1. clean (110) surface of tungsten, surface W atom (bonded to 10 W, and to 2 C and W of the adsorbate; 0.1 Å above the adsorbate-free surface's top heavy atom) beside intact adsorbed W(CO)6, at a coverage of 0.88/nm²: r²SCAN+rVV10 (remark: partly dissociated, with a bond stretched by over 18%; at best metastable, as a reacted form is lower) lower end of the W–W bond-length range 2.68 Å, d_max(W–W) 3.34 Å, min. W-C bond length (C in adsorbate) 2.24 Å, d_max(W–C_ads) 2.26 Å, bond length from surface W to adsorbate W 2.71 Å